First-principles data

CoF2 (cobalt fluoride) (Pa-3)
functional: r²SCAN+U
mean Bader effective charge Q_B of Co: 1.56 e
mean Bader effective charge Q_B of F: -0.78 e

CaLa4Mg2 (R-3m)
functional: DFT-r2SCAN
size of the Mg NMR quadrupolar coupling C_Q: 1.04 MHz
highest NQR transition frequency for Mg: 0.311 MHz